Calculated properties

r2SCAN+rVV10 predicts that a surface O atom (bonded to Si, and to Zr of the adsorbate; 0.4 Å below the adsorbate-free surface's top heavy atom) beside the adsorbed product of the step O-Zr(C5H5)(NMe2)2* + H2O → O-Zr(C5H5)(NMe2)(OH)* + HNMe2 (earlier: ZrCp(NMe2)3 binds at O-H and loses NMe2 as HNMe2) on α-cristobalite SiO₂(101) with 4.9 Q³ silanols/nm² (areal coverage of 0.61 per square nanometer) (remark: the product may have lower forms) has a bond distance R(O–Si) of 1.60 angstrom and a d(O–Zr_ads) of 2.00 angstrom.